isolated Mo(ads) on biaxially strained Cu(100) (ε = −1.5%, compressive) was studied in RPBE (remark: not checked against measurements), where its minimum activation energy for surface diffusion by hopping equals 0.419 eV.